Within HSE06+D3, tetragonal F14 N2 Pd1 in I4/m (+4.5% biaxial strain in the (001) plane, other dimensions held) is found to have a computed band gap of 4.7 eV. Within DFT (r2SCAN), tetragonal Co1 Pd9 Sn2 in P4/mmm is found to have a computed band gap of 0.0 eV. triclinic C₆H₂B₂Cl₂Te₄ in P1̄ (at 2 GPa) was studied in r2SCAN+D3(BJ), where its computed band gap equals 1.9 eV. CaCo2Ge2 in I4/mmm was studied in MS0, where its computed band gap equals 0.0 eV. rhombohedral Al1 Ga4 N1 P4 in R3m (-1.5% biaxial strain in the (0001) plane) was studied in DFT (r2SCAN), where its computed band gap equals 0.5 eV. tetragonal Cd1 Cu2 O4 in I4₁/a (+3% biaxial strain in the (001) plane, other dimensions held) was studied in SCAN0, where its computed band gap equals 2.7 eV. Within hybrid DFT (HSE06), alpha-UH₂O₄ (+2% biaxial strain in the (100) plane) is found to have a computed band gap of 4.0 eV. Within hybrid DFT (HSE06), tetragonal N2 Nb1 Ti1 in P4/mmm (-1.6% biaxial strain in the (001) plane) is found to have a computed band gap of 0.0 eV.